Simulation summary

Task: estimate the r²SCAN with HSE06 band edges result for a lithium interstitial defect in alpha-AlPO4 (remark: further charges may be stable).
Answer: PL band width W(300 K) for hole capture by the 0 state 1.24 eV